DFT results

vdW-DF3-opt1 gives Ag₂CuNTe₄ (P4̄2₁m) an E_f of 0.3 eV atom⁻¹.